compound	space group	case	theory	remark	result	measured
tetragonal Al5Pd2Zr	I4/mmm	-	optB88-vdW	doubtful: it includes the strain energy of another functional's geometry	ΔE_f -0.68 eV atom⁻¹	-
Yb2CoNi3Si4	C222	-	r2SCAN meta-GGA	4f moments left out	magnetic moment 0.12 μ_B/atom	-
cubic AlZrSr2O6	Fm-3m	Ti on the Zr site, 1 in every 4 substituted	WC	doubtful: it includes the strain energy of another functional's geometry	substitution energy E_sub 0.32 eV	-
monoclinic In3BAs2Sb2(010) surface	Cm	8.4 Å slab	HSE06 hybrid DFT	-	electron affinity 3.82 eV	-
La3CSb	P63/mmc	(10-10) surface, 6.0 Å film	HISS	-	average DOS within approximately ±0.2 eV of the Fermi level 0.750 states/eV per atom	-
Pd2PtGe2	Cmc21	-	MS-B86bl	-	average DOS within approximately ±0.2 eV of the Fermi level 0.334 states/eV per atom	-
V2Ru3In	P4/mmm	neutral V-on-In antisite, 24-atom cell, from the pure elements	r2SCAN meta-GGA	doubtful: it includes the strain energy of another functional's geometry	formation enthalpy 0.20 eV	-
CdSiP2	I-42d	Fe substituting for Si, 1 in 8	HSE06 hybrid DFT	-	calculated maximum gap around the Fermi energy 1.254 eV; calculated E_LUMO − E_HOMO 1.254 eV	undoped CdSiP2 (chalcopyrite, I-42d): band gap 2.1 eV (77 K, pseudodirect)